DFT results

With rev-vdW-DF2//r2SCAN+rVV10, we obtain for the reaction [C6H5S]* + MoO2Cl2 → Cl* + [C6H5S]MoO2Cl at a full inhibitor layer of benzenethiol (bound by PhSH + NH2* → C6H5S* + NH3; 3.4 per nm²), less one molecule per cell, on amorphous Si3N4 surface with 4.3 NH2 nm⁻² and 4.3 NH nm⁻² (1.16 nm² surface unit cell) (remark: not checked against measurements; its edge-sharing tetrahedra may be unusually reactive; one patch of a glass that a learned potential made; the slab has a lower form) a transition-state energy (relative to the separated reactants) of 1.13 eV, an activation barrier (from the adsorbed state) of 1.99 eV, a reaction energy (from the separated reactants to the adsorbed products) of -0.63 eV and a reaction energy (from the separated reactants to the separated products) of 0.10 eV.
With rev-vdW-DF2//r2SCAN+rVV10, we obtain for the reaction Ru(tmm)(CO)3 → Ru(tmm)(CO)3* (between the inhibitors; Ru(tmm)(CO)3 = tricarbonyl(trimethylenemethane)ruthenium) at a full inhibitor layer of thiophene (bound by thiophene → C4H4S*; 2.5 per nm²), less one molecule per cell, on clean Ru(0001) (1.57 nm² surface unit cell) (remark: not checked against measurements; the top may be a constrained point on the way into the layer) a transition-state energy (relative to the separated reactants) of -0.28 eV and an activation barrier (from the adsorbed state) of 0.39 eV.
Calculations on the reaction Mo(C6H6)2 → C12H11Mo* + H* (by C-H scission) at a full inhibitor layer of aniline (bound by aniline → C6H6N* + ½ H2; 2.6 per nm²) on clean Mo(110) (1.54 nm² surface unit cell) with rev-vdW-DF2//r2SCAN+rVV10 (remark: not checked against measurements; a structure isn't fully relaxed; an unconfirmed saddle; the inhibitors move aside, over an unknown barrier) yield a transition-state energy (relative to the separated reactants) of 1.50 eV and a shift of the transition-state energy by the inhibitor (inhibited less uninhibited surface, each at its best site) of 4.43 eV.
Calculations on the reaction O-H* + Ru(EtCp)2 → O-Ru(EtCp)* + EtCpH (Ru(EtCp)2 = bis(ethylcyclopentadienyl)ruthenium) at a full inhibitor layer of tris(dimethylamino)(methyl)silane (bound by SiMe(NMe2)3 + H* → SiC5H15N2* + C2H7N; 0.7 per nm²) on methylated amorphous SiO2 with 2.8 Si-CH3/nm² and 1.4 OH/nm² (model of SiOCH) (1.45 nm² surface unit cell) with rev-vdW-DF2//r2SCAN+rVV10 (remark: not checked against measurements; one patch of a glass that a learned potential made; the slab may have a lower form) yield a transition-state energy (relative to the separated reactants) of 1.77 eV, an activation barrier (from the adsorbed state) of 2.41 eV, a shift of the transition-state energy by the inhibitor (inhibited less uninhibited surface, each at its best site) of 0.57 eV, a reaction energy (from the separated reactants to the adsorbed products) of 1.01 eV and a reaction energy (from the separated reactants to the separated products) of 2.48 eV.
With optB88-vdW//r2SCAN+rVV10, we obtain for the reaction O-H* + GaCl3 → O-GaCl2* + HCl at a full inhibitor layer of (dimethylamino)trimethylsilane (bound by SiMe3(NMe2) + H* → SiC3H9* + C2H7N; 2.7 per nm²) on a-Al2O3 (7.2 OH/nm²) (1.11 nm² surface unit cell) (remark: not checked against measurements; one patch of a glass that a learned potential made; the slab has a lower form) a transition-state energy (relative to the separated reactants) of -0.07 eV, an activation barrier (from the adsorbed state) of 1.20 eV, a shift of the transition-state energy by the inhibitor (inhibited less uninhibited surface, each at its best site) of 0.72 eV, a reaction energy (from the separated reactants to the adsorbed products) of -0.54 eV and a reaction energy (from the separated reactants to the separated products) of -0.16 eV.
With rev-vdW-DF2//r2SCAN+rVV10, we obtain for the reaction Ru(tmm)(CO)3 → Ru(tmm)(CO)2* + CO (Ru(tmm)(CO)3 = tricarbonyl(trimethylenemethane)ruthenium) at a full inhibitor layer of bis(dimethylamino)dimethylsilane (bound by SiMe2(NMe2)2 + H* → SiC4H12N* + C2H7N; 1.7 per nm²) on amorphous HfO2 with 6.7 OH per nm² (1.19 nm² cell) (remark: not checked against measurements; one patch of a glass that a learned potential made) a transition-state energy (relative to the separated reactants) of 1.72 eV, an activation barrier (from the adsorbed state) of 2.12 eV, a shift of the transition-state energy by the inhibitor (inhibited less uninhibited surface, each at its best site) of 0.83 eV, a reaction energy (from the separated reactants to the adsorbed products) of 1.65 eV and a reaction energy (from the separated reactants to the separated products) of 1.72 eV.
Calculations on the reaction Ru(PhEt)(Et-chd) → Ru(PhEt)* + Et-chd* (Ru(PhEt)(Et-chd) = (1-ethyl-1,4-cyclohexadiene)(ethylbenzene)ruthenium) at a full inhibitor layer of butanal (bound by butanal → C4H7O* + ½ H2; 5.6 per nm²) on bare TiN(100) (1.78 nm² cell) with rev-vdW-DF2//r2SCAN+rVV10 (remark: not checked against measurements; from a constrained structure, not a true saddle; its electronic state is in doubt) yield a transition-state energy (relative to the separated reactants) of 5.40 eV, an activation barrier (from the adsorbed state) of 5.95 eV and a shift of the transition-state energy by the inhibitor (inhibited less uninhibited surface, each at its best site) of 5.01 eV.
Calculations on the reaction [S]* + HfCpCl3 → Cl* + [S]Hf(C5H5)Cl2* (HfCpCl3 = trichloro(cyclopentadienyl)hafnium) at a full inhibitor layer of butanethiol (bound by BuSH → C4H9* + S* + ½ H2; 2.7 per nm²) on clean W(110) (1.48 nm² surface unit cell) with r2SCAN+rVV10 (remark: not checked against measurements; an unconfirmed saddle; the top may be a constrained point on the way into the layer) yield a transition-state energy (relative to the separated reactants) of 0.14 eV and an activation barrier (from the adsorbed state) of 0.91 eV.